DFT results

isolated slab with 8 metal-atom layers built from bulk P21/c ZrO₂ in the (011) orientation, 2×1 cell, bare by r²SCAN+rVV10 (remark: not checked against measurements) => mean bond length of surface oxygen with 2 cation neighbours 1.98 Å, mean Bader charge q_B of μ_2-O at the surface -1.21 e, mean bond length of surface oxygen with 3 cation neighbours 2.14 Å, mean Bader charge q_B of μ_3-O at the surface -1.33 e
a free-standing (010) film of 6 cation layers cut from monoclinic (P21/c) Hf0.5Zr0.5O2, Hf and Zr in alternate planes, at +1.5% biaxial strain, bare by r²SCAN+rVV10 (remark: not checked against measurements) => mean bond length of surface oxygen with 2 cation neighbours 1.99 Å, mean Bader charge q_B of μ_2-O at the surface -1.24 e, mean bond length of surface oxygen with 4 cation neighbours 2.24 Å, mean Bader charge q_B of μ_4-O at the surface -1.38 e
isolated slab with 8 metal-atom layers built from bulk P21/c HfO₂ in the (011) orientation, 2×1 cell, bare by r²SCAN+rVV10 (remark: not checked against measurements) => mean bond length of surface oxygen with 2 cation neighbours 1.97 Å, mean Bader charge q_B of μ_2-O at the surface -1.22 e, mean bond length of surface oxygen with 3 cation neighbours 2.11 Å, mean Bader charge q_B of μ_3-O at the surface -1.32 e
free-standing (111)-cut slab of Pbca TiO₂ (brookite) containing 2 layers of metal atoms, indexed on a 9.2 × 5.4 × 5.1 Å cell, bare by r²SCAN+rVV10 (remark: not checked against measurements) => ⟨d_M–O⟩ for μ_2-O at the higher-E_vac surface 1.83 Å, mean Bader charge q_B of oxygen with 2 cation neighbours at the face where the vacuum level is higher -1.05 e, ⟨d_M–O⟩ for μ_3-O at the higher-E_vac surface 1.97 Å, mean Bader charge q_B of oxygen with 3 cation neighbours at the face where the vacuum level is higher -1.19 e, ⟨d_M–O⟩ for μ_4-O at the higher-E_vac surface 2.06 Å, mean Bader charge q_B of oxygen with 4 cation neighbours at the face where the vacuum level is higher -1.23 e
β-Ga₂O₃ film (C2/m phase, (010) orientation, free-standing, 3 cation layers), indexed on a 12.2 × 3.0 × 5.8 Å cell, bare by r²SCAN+rVV10 (remark: not checked against measurements; the film left that phase as it relaxed, and what it became depends on the search) => mean bond length of surface oxygen with 2 cation neighbours 1.79 Å, mean Bader charge q_B of μ_2-O at the surface -1.23 e, mean bond length of surface oxygen with 3 cation neighbours 1.92 Å, mean Bader charge q_B of μ_3-O at the surface -1.28 e, mean bond length of surface oxygen with 4 cation neighbours 2.05 Å, mean Bader charge q_B of μ_4-O at the surface -1.32 e
unsupported monoclinic θ-Al₂O₃(100) film (C2/m, 3 cation layers), indexed on a 11.8 × 2.9 × 5.6 Å cell, bare by r²SCAN+rVV10 (remark: not checked against measurements) => ⟨d_M–O⟩ for μ_2-O at the higher-E_vac surface 1.67 Å, mean Bader charge q_B of oxygen with 2 cation neighbours at the face where the vacuum level is higher -1.62 e, ⟨d_M–O⟩ for μ_3-O at the higher-E_vac surface 1.86 Å, mean Bader charge q_B of oxygen with 3 cation neighbours at the face where the vacuum level is higher -1.67 e, ⟨d_M–O⟩ for μ_4-O at the higher-E_vac surface 1.93 Å, mean Bader charge q_B of oxygen with 4 cation neighbours at the face where the vacuum level is higher -1.69 e